DFT results

[r2SCAN+rVV10] unsupported 8-cation-layer ZrO2 (011) slab cleaved from the monoclinic P21/c phase, pristine surfaces, ε_biaxial = +1.5% (remark: not checked against measurements; the k-mesh can miss a band edge): E_vac − E_CBM(bulk) averaged over both faces = 2.04 eV
[r2SCAN+rVV10] a free-standing (-101) film of 8 cation layers cut from monoclinic (P21/c) Hf0.5Zr0.5O2, Hf and Zr in alternate planes, with 3 H2O taken up on each face per 35 Å² cell (remark: not checked against measurements; sensitive to the arrangement of H; the k-mesh can miss a band edge): E_vac − E_CBM(bulk) averaged over both faces = 2.08 eV
[r2SCAN+rVV10] free-standing (001) slab of tetragonal (P42/nmc) HfO2 with 6 cation layers, indexing cell 3.6 Å × 3.6 Å × 5.2 Å, O-to-NH substitution density of 1 per 25 Å² per side (remark: not checked against measurements; it may have no barrier to the lower form; sensitive to the arrangement of H; only metastable; the k-mesh can miss a band edge): E_vac − E_CBM(bulk) averaged over both faces = 2.12 eV